{"formula": "gas-phase reaction Zr(nBu)(NMe2)3 → ZrH(NMe2)3 + C4H8", "case": "C4H8: 1-butene", "xc": "PBE0-D3(BJ)", "remark": "not checked against measurements", "HTS − H_reactants at 298 K, single step [kJ mol⁻¹]": 126.2, "activation entropy ΔS‡ at T = 298 K and p = 1 bar for a single step [J/(mol K)]": -14}
{"formula": "the gas-phase reaction Al(dmap)Cl2 → Al(CH3N(CH2)CH3)Cl2 + CH3CHO", "case": "dmap: 1-dimethylamino-2-propoxide", "xc": "optB88-vdW//PBE0-D3(BJ)", "remark": "the same calculation in ωB97M-V missed its lab check on main-group barriers; the saddle lies below the separated products", "transition-state enthalpy relative to reactants at 298 K, one step [kJ mol⁻¹]": 237.7}
{"formula": "the gas-phase addition MoOF4 + SiH4 → Mo(SiH3)(OH)F4", "xc": "PBE0-D3(BJ)//ωB97X-D3(BJ)", "remark": "not checked against measurements", "enthalpic barrier at 298 K from infinitely separated reactants along the singlet reaction path [kJ mol⁻¹]": 209.5}
{"formula": "reaction HfF₄(g) + SiH₂Cl₂(g) → Hf(SiHCl₂)F₃(g) + HF(g)", "xc": "PBE0-D3(BJ)//ωB97X-D3(BJ)", "remark": "not checked against measurements; the saddle lies below the separated products", "enthalpic barrier at 298 K from infinitely separated reactants along the singlet reaction path [kJ mol⁻¹]": 185.9}
{"formula": "gas-phase reaction Al(C2H5)2Br → AlH(C2H5)Br + C2H4", "xc": "optB88-vdW//PBE0-D3(BJ)", "remark": "the same calculation in ωB97M-V missed its lab check on main-group barriers", "transition-state enthalpy relative to reactants at 298 K, one step [kJ mol⁻¹]": 116.6}
{"formula": "gas-phase reaction SnH3(NEt2) → SnH3(NHEt) + C2H4", "xc": "CCSD(T)//PBE0-D3(BJ)", "remark": "not checked against measurements", "HTS − H_reactants at 298 K, single step [kJ mol⁻¹]": 258.6}
{"formula": "the gas-phase reaction Sn(tBu)(NMe2)3 → SnH(NMe2)3 + Me2C=CH2", "xc": "r2SCAN-D4//PBE0-D3(BJ)", "remark": "not checked against measurements", "HTS − H_reactants at 298 K, single step [kJ mol⁻¹]": 279.3}
{"formula": "gas-phase reaction Sr(OEt)2 → Sr(OH)(OEt) + C2H4", "xc": "CCSD(T)//PBE0-D3(BJ)", "remark": "not checked against measurements", "HTS − H_reactants at 298 K, single step [kJ mol⁻¹]": 251.5}
{"formula": "gas-phase reaction ZnEt2 + H2S → ZnEt(SH) + C2H6", "xc": "ωB97M(2)//PBE0-D3(BJ)", "remark": "not checked against measurements; the barrier from the reactants' complex may be much higher", "Δ‡H (one step, 298 K, from separated reactants) [kJ mol⁻¹]": 74.8}
{"formula": "gas-phase reaction RuCpEt(CO)2 + HF → RuEtF(CO)2 + CpH", "xc": "r2SCAN-D4//PBE0-D3(BJ)", "remark": "not checked against measurements; the saddle lies below the separated products; the barrier from the reactants' complex may be much higher", "Δ‡H (one step, 298 K, from separated reactants) [kJ mol⁻¹]": 66.5}
{"formula": "gas-phase reaction CF2CCHC(CF2)OH → CF2CCCCF2 + H2O", "xc": "PBE0-D3(BJ)", "remark": "the same calculation in ωB97M-V missed its lab check on main-group barriers", "transition-state enthalpy relative to reactants at 298 K, one step [kJ mol⁻¹]": 334.5, "one-step entropy of activation (298 K, 1 bar) [J/(mol K)]": 9}
{"formula": "the gas-phase insertion TiF4 + SiCl2 → Ti(SiCl2F)F3", "xc": "PBE0-D3(BJ)//ωB97X-D3(BJ)", "remark": "the same calculation in ωB97M-V missed its lab check on activation energies; a lower saddle may exist", "enthalpic barrier at 298 K from infinitely separated reactants along the singlet reaction path [kJ mol⁻¹]": -5.1}
{"formula": "gas-phase reaction Al(Me-amd)Cl2 → Al(CH3)Cl2 + CH3NCNCH3", "case": "Me-amd: N,N'-dimethylacetamidinate", "xc": "CCSD(T)//PBE0-D3(BJ)", "remark": "the same calculation in ωB97M-V missed its lab check on main-group barriers; the saddle lies below the separated products; a bond opens before this saddle, over an unknown barrier", "transition-state enthalpy relative to reactants at 298 K, one step [kJ mol⁻¹]": 256.5}
{"formula": "gas-phase oxidative addition of CH₄ to Mo(CO)₅ to form MoH(CH₃)(CO)₅", "xc": "CCSD(T)//ωB97X-D3(BJ)", "remark": "the same calculation in ωB97M-V missed its lab check on activation energies; its basis overbinds saddles with such heavy atoms, so the barrier is probably too low", "enthalpic barrier at 298 K from infinitely separated reactants along the singlet reaction path [kJ mol⁻¹]": 90.0}
{"formula": "gas-phase reaction CH3CH(CH3)NCHCH3 → CH3CHCH2 + CH3CHNH", "xc": "ωB97M-V//PBE0-D3(BJ)", "remark": "this method missed its lab check on main-group barriers", "transition-state enthalpy relative to reactants at 298 K, one step [kJ mol⁻¹]": 289.9}
{"formula": "gas-phase reaction InMe2(NHEt) → InHMe2 + HN=CHMe", "xc": "PBE0-D3(BJ)", "remark": "not checked against measurements", "HTS − H_reactants at 298 K, single step [kJ mol⁻¹]": 124.0, "activation entropy ΔS‡ at T = 298 K and p = 1 bar for a single step [J/(mol K)]": -17}